Calculated properties

Calculations on orthorhombic K₂NaInP₂ (space group No. 72) with r2SCAN+rVV10 yield a bulk modulus of 28 GPa.
Calculations on hexagonal Rb₆BiSb (space group No. 187) with r2SCAN + SOC yield a valence-band spin splitting Δ_v of 38 meV, a valence-band linear Rashba/Dresselhaus spin-splitting coefficient of 0.20 eV Å and an energy separation of the spin-split conduction bands of 0.00 meV.
With DFT (r2SCAN), we obtain for orthorhombic Ag₃NbO₄ (space group No. 31) a per-atom electron population of the occupied Ag(4d) states of 9.8, an occupied Ag 4d band centre relative to the VBM of -2.41 eV, a per-atom electron population of the occupied Nb(4d) states of 2.7, an occupied Nb 4d band centre relative to the VBM of -4.19 eV, a per-atom electron population of the occupied O(2p) states of 4.9 and an occupied O 2p band centre relative to the VBM of -3.36 eV.
With DFT (r2SCAN), we obtain for orthorhombic CaLaAuSi₃ (space group No. 69) a volume-normalized absorption cross section of a small nanosphere in water (400–700 nm) of 12 μm²/μm³ and a volume-normalized absorption cross section of a small nanosphere in water (700–1350 nm) of 5.9 μm²/μm³.
Calculations on rhombohedral cesium hexafluorophosphate (space group No. 166) with DFT (r2SCAN) yield an effective mass of electrons of 0.58 mₑ.
Calculations on monoclinic Au₆Zn₂In (space group No. 12) with DFT (r2SCAN) yield an Au 5d partial density of states at the Fermi level per eV per Au atom of 0.071, a Zn 3d partial density of states at the Fermi level per eV per Zn atom of 0.007, an In 5s partial density of states at the Fermi level per eV per In atom of 0.12 and an In 5p partial density of states at the Fermi level per eV per In atom of 0.45.
With DFT (r2SCAN), we obtain for monoclinic Eu(CH₃ON)₂(HCO₂)₃ (space group No. 5) a mean N Bader volume of 17.2 Å3, a mean H Bader volume of 4.9 Å3, a mean Eu Bader volume of 14.9 Å3, a mean C Bader volume of 6.5 Å3 and a mean O Bader volume of 16.2 Å3.
With DFT (r2SCAN), we obtain for BaPdGe2 (space group Pmmn) a reflectance dip wavelength of 430 nm and a minimum reflectance of the dip of 39 %.